Calculated properties

Task: estimate the MVS result for Ca4Mg (I4/m, no. 87).
Answer: density of states within about 0.2 eV of the Fermi energy 0.948 states/eV per atom

Task: estimate the r²SCAN result for the VCo4Al5 (110) surface (P4/mmm, no. 123) (4.0 Å film).
Answer: ⟨d_NN⟩ 2.429 Å, film thickness (nucleus to nucleus) 2.082 Å and shortest interatomic distance 2.411 Å

Q: What does HSE06 give for NbRhPtPd (I-4m2, no. 119)?
A: The formation energy is -0.7 eV per atom.

Q: What does HSE06 give for an As-for-Sn substitution (As_Sn) in IrSn2 (Fm-3m, no. 225) (1 in 16) (remark: doubtful: it includes the strain energy of another functional's geometry)?
A: The substitution energy E_sub is 0.4 eV.

Task: estimate the MACE-MPA-0 (machine-learned potential) result for Zr2IrPtSi2 (Pmn21, no. 31).
Answer: compression modulus 193 GPa

Q: What does HSE06+D3 give for a 2D slab of HfPt2S3Se3 (Cm, no. 8) (2 layers)?
A: The theoretical E_g (direct) is 1.567 eV.

Task: estimate the PBEsol result for a film, in (100) orientation, of MgScZr (about 8 Å thick, with Li for the outermost Mg).
Answer: theoretical energy gap 0.0 eV

Task: estimate the HISS+SOC result for the K2PdF3Br (010) surface (Amm2, no. 38) (19.8 Å film).
Answer: theoretical E_g (direct) 3.300 eV